DFT results

r²SCAN+rVV10 gives W(NtBu)2(NMe2)2 adsorbed on bare Si(100), with buckled dimers (p(2×2)) (coverage 0.42 per nm², intact) (remark: the gap nearly closes, so it's sensitive to the cell and method) a nonlocal dispersion contribution to the adsorption energy of -1.06 eV.
r²SCAN+rVV10 predicts that HCl on bare tetragonal rutile GeO2(110) (coverage 0.93 per nm², reacted: split into Cl (on Ge) and H (on O), 1 Cl-H bond opened) has a nonlocal dispersion contribution to the adsorption energy of -0.21 eV.